Q: What does HSE06 give for a substitutional Mn impurity at the Si site in 3C-carborundum (#216) (net spin 3 μB at charge 0 and 4 μB at charge -1) (remark: such energies were too low in their lab check)?
A: The vertical emission energy if radiative (electron capture at charge 0) is 0.25 eV, the vertical photoionization energy (electron release from charge -1) is 0.95 eV, the vertical emission energy if radiative (hole capture at charge -1) is 1.28 eV and the vertical photoionization energy (hole release from charge 0) is 1.98 eV.